CaF2 in Fm-3m, interstitial Mo | DD-RSH-CAM (remark: this charge state isn't settled) | d_min(Mo–F), q = -1: 2.25 angstrom | d_min(Mo–F), q = -2: 2.32 angstrom